* Ag2HgSiS4 in Pmn2_1: MACE-MPA-0 (machine-learned potential) (remark: without LO-TO splitting) maximum zone-center phonon frequency (no LO-TO splitting) 463 cm⁻¹
* CuPdSn2S6 in Cm: DFT-HSE06 magnetization M 0.10 Bohr magnetons per atom
* spinel nickel orthogermanate, at 5 GPa: DFT-r2SCAN largest on-site spin moment 1.653 Bohr magnetons, median photon energy of the optical transitions 8.034 eV [lab value: Ni2GeO4 (spinel, Fd-3m) at ambient pressure: ordered moment 2.2 μB (for Ni, neutron diffraction)]
* Sc3Cu in Pm-3m: DFT (LDA) mean magnitude of the group velocity on the Fermi surface 1.288 10⁵ m/s
* W in Pm-3n, +1% uniaxial strain along [111]: GFN1-xTB (tight binding) strain energy 0.447 meV/atom, stress along the uniaxial loading direction (positive for tension) 0.803 GPa
* SrAu2P2 in I4/mmm: DFT-HSE06 mean density of states in a window of roughly ±0.2 eV centred on EF 0.179 states/eV per atom
* HfIrSb in P-42m: PET-OMat-S (machine-learned potential) atomic volume 21.7 A^3/atom
* V6CrGe in Pm-3, at 6 GPa: PET-OMat-S (machine-learned potential) atomic volume 12.9 A^3/atom
* C8H4N2S2 in P2_1/c: PET-OMAD-S+D3(BJ) (machine-learned potential) (remark: without LO-TO splitting) maximum zone-center phonon frequency (no LO-TO splitting) 3104 cm⁻¹
* Ba2Zn2Sn in C2/c: SevenNet-0 (machine-learned potential) VRH shear modulus G 7.52 GPa, polycrystalline Young's modulus (Hill) 20.66 GPa, Poisson's ratio from the Hill-averaged bulk and shear moduli 0.374, vL (polycrystal) 2.607 km s⁻¹, S-wave velocity of the polycrystalline material 1.170 km s⁻¹, elastic Debye temperature θD 124.2 K
* Pt5Ag3 in Amm2: EAM (force field) atomic volume 15.2 A^3/atom
* SrBaZr2O6 in P4/mmm: SevenNet-l3i5 (machine-learned potential) formation energy from the elements -3.21 eV/atom
* CoPt2Ni9 in P-3m1, -1% biaxial strain in the (0001) plane: EAM (force field) strain energy 2.806 meV/atom, mean in-plane normal stress in the tension-positive convention -4.103 GPa
* TaNbW2Se6Te2 in P3m1: DFT-HSE06 mean density of states in a window of roughly ±0.4 eV centred on EF 0.416 states/eV per atom
* SnGe6Se3S2Te2 in Imm2, at 4 GPa: DFT-PBEsol atomic volume 21.6 A^3/atom
* MoPdS4 in P2_1/c: SevenNet-0 (machine-learned potential) lowest q = 0 optical phonon frequency ν_opt (minus sign if imaginary) 23.77 cm⁻¹